Calculated properties

| crystal | space group | case | functional | remark | result |
|---|---|---|---|---|---|
| Sn₄SSe₂Te | #10 | - | PBEsol | - | lowest q = 0 optical phonon frequency ν_opt (minus sign if imaginary) -57.01 1/cm |
| ordered In₁.₅Al₀.₅S₃ | #8 | at 6 GPa | LDA | doubtful: the cell's symmetry or starting geometry may have kept it from a lower structure | theoretical bandgap energy 0.22 eV |